DFT results

a collision-limit estimate on PBE0-D3(BJ) predicts that the gas-phase reaction [Ir(CO)4]2 → 2 Ir(CO)4 (remark: not checked against measurements; the dimer is a loose pair) has a maximum possible log10 k∞ at 200 °C, k∞ in s⁻¹ of -0.2, a maximum possible log10 k∞ at 300 °C, k∞ in s⁻¹ of 3.3 and a maximum possible log10 k∞ at 400 °C, k∞ in s⁻¹ of 5.8.

a collision-limit estimate on PBE0-D3(BJ) predicts that the gas-phase reaction In(Me-amd)3 → In(Me-amd)2 + Me-amd (Me-amd: N,N'-dimethylacetamidinato) (remark: not checked against measurements) has a maximum possible log10 k∞ at 200 °C, k∞ in s⁻¹ of -13.8, a maximum possible log10 k∞ at 300 °C, k∞ in s⁻¹ of -7.8 and a maximum possible log10 k∞ at 400 °C, k∞ in s⁻¹ of -3.6.

a collision-limit estimate on ωB97M-V//PBE0-D3(BJ) predicts that the gas-phase reaction InBr → In + Br (remark: not checked against measurements; spin-orbit coupling is treated only roughly) has a maximum possible log10 k∞ at 200 °C, k∞ in s⁻¹ of -25.7, a maximum possible log10 k∞ at 300 °C, k∞ in s⁻¹ of -18.7 and a maximum possible log10 k∞ at 400 °C, k∞ in s⁻¹ of -13.8.

a collision-limit estimate on CCSD(T)//PBE0-D3(BJ) gives the gas-phase reaction Rh(MeCp)(chd) → Rh(chd) + MeCp (chd: 1,3-cyclohexadiene) (remark: not checked against measurements; a structure keeps a stray imaginary mode) a maximum possible log10 k∞ at 200 °C, k∞ in s⁻¹ of -30.7, a maximum possible log10 k∞ at 300 °C, k∞ in s⁻¹ of -21.6 and a maximum possible log10 k∞ at 400 °C, k∞ in s⁻¹ of -15.3.

a collision-limit estimate on r2SCAN-D4//PBE0-D3(BJ) gives the gas-phase reaction Sc(tBu)Cl2 → ScCl2 + tBu (remark: not checked against measurements) a maximum possible log10 k∞ at 200 °C, k∞ in s⁻¹ of -6.8, a maximum possible log10 k∞ at 300 °C, k∞ in s⁻¹ of -2.2 and a maximum possible log10 k∞ at 400 °C, k∞ in s⁻¹ of 1.0.

a collision-limit estimate on ωB97M-V//PBE0-D3(BJ) gives the gas-phase reaction OsO3 → OsO2 + O (remark: not checked against measurements) a maximum possible log10 k∞ at 200 °C, k∞ in s⁻¹ of -45.4, a maximum possible log10 k∞ at 300 °C, k∞ in s⁻¹ of -34.3 and a maximum possible log10 k∞ at 400 °C, k∞ in s⁻¹ of -26.5.

a collision-limit estimate on ωB97M-V//PBE0-D3(BJ) predicts that the gas-phase reaction NCl3 → NCl2 + Cl (remark: not checked against measurements) has a maximum possible log10 k∞ at 200 °C, k∞ in s⁻¹ of 1.0, a maximum possible log10 k∞ at 300 °C, k∞ in s⁻¹ of 3.8 and a maximum possible log10 k∞ at 400 °C, k∞ in s⁻¹ of 5.8.

a collision-limit estimate on ωB97M-V//PBE0-D3(BJ) gives the gas-phase reaction GeMe3Br → GeMe2Br + Me (remark: not checked against measurements) a maximum possible log10 k∞ at 200 °C, k∞ in s⁻¹ of -17.6, a maximum possible log10 k∞ at 300 °C, k∞ in s⁻¹ of -11.3 and a maximum possible log10 k∞ at 400 °C, k∞ in s⁻¹ of -6.8.

a collision-limit estimate on PBE0-D3(BJ) gives the gas-phase reaction PCl2Br → PCl2 + Br (remark: not checked against measurements) a maximum possible log10 k∞ at 200 °C, k∞ in s⁻¹ of -11.5, a maximum possible log10 k∞ at 300 °C, k∞ in s⁻¹ of -6.7 and a maximum possible log10 k∞ at 400 °C, k∞ in s⁻¹ of -3.3.

a collision-limit estimate on r2SCAN-D4//PBE0-D3(BJ) predicts that the gas-phase reaction Ti(MeCp)Br3 → Ti(MeCp)Br2 + Br (remark: not checked against measurements) has a maximum possible log10 k∞ at 200 °C, k∞ in s⁻¹ of -16.8, a maximum possible log10 k∞ at 300 °C, k∞ in s⁻¹ of -10.9 and a maximum possible log10 k∞ at 400 °C, k∞ in s⁻¹ of -6.7.

a collision-limit estimate on ωB97M(2)//PBE0-D3(BJ) predicts that the gas-phase reaction Zr(SH)4 → Zr(SH)3 + SH (remark: not checked against measurements) has a maximum possible log10 k∞ at 200 °C, k∞ in s⁻¹ of -22.6, a maximum possible log10 k∞ at 300 °C, k∞ in s⁻¹ of -15.4 and a maximum possible log10 k∞ at 400 °C, k∞ in s⁻¹ of -10.4.

a collision-limit estimate on CCSD(T)//PBE0-D3(BJ) gives the gas-phase reaction ZnH(NH2) → Zn(NH2) + H (remark: not checked against measurements) a maximum possible log10 k∞ at 200 °C, k∞ in s⁻¹ of -22.2, a maximum possible log10 k∞ at 300 °C, k∞ in s⁻¹ of -15.4 and a maximum possible log10 k∞ at 400 °C, k∞ in s⁻¹ of -10.7.